DFT results

## GaB$_{2}$N$_{2}$P [I$\bar{4}$m2]
PBEsol+D3(BJ) results
directionally averaged hole effective mass (harmonic mean): 0.338 m_e